With PET-MAD-S 1.6 (machine-learned potential), we obtain for titanium tungsten nitride (TiWN) (#129) an arithmetic mean of the Voigt and Reuss shear moduli of 101.1 GPa, a Young's modulus E in the Hill approximation of 262.7 GPa, an elastic stiffness constant C11 of 378.7 GPa, an elastic stiffness constant C12 of 238.8 GPa, an elastic stiffness constant C13 of 148.1 GPa and an elastic stiffness constant C33 of 237.6 GPa.
Calculations on AlB2N2P (#156) with MACE-MPA-0 (machine-learned potential) yield an arithmetic mean of the Voigt and Reuss shear moduli of 74.20 GPa, a Young's modulus E in the Hill approximation of 198.8 GPa, an elastic stiffness constant C11 of 275.2 GPa, an elastic stiffness constant C12 of 186.6 GPa, an elastic stiffness constant C13 of 124.4 GPa and an elastic stiffness constant C33 of 457.4 GPa.
With PET-OMat-S (machine-learned potential), we obtain for the Au-Pd-In compound AuPd2In (#156) an arithmetic mean of the Voigt and Reuss shear moduli of 24.39 GPa, a Young's modulus E in the Hill approximation of 68.26 GPa, an elastic stiffness constant C11 of 123.6 GPa, an elastic stiffness constant C12 of 96.40 GPa, an elastic stiffness constant C13 of 102.6 GPa and an elastic stiffness constant C33 of 197.8 GPa.
Calculations on ordered PbTe0.75S0.25 (#221) with DFT (PBEsol) yield an arithmetic mean of the Voigt and Reuss shear moduli of 27.75 GPa, a Young's modulus E in the Hill approximation of 69.86 GPa, a Poisson's ratio (Voigt–Reuss–Hill average) of 0.259, a polycrystalline longitudinal sound velocity of 3.228 km s⁻¹, a speed of sound (shear waves, polycrystal) of 1.842 km s⁻¹ and a Debye temperature Θ_D from the average sound velocity of 192.8 K.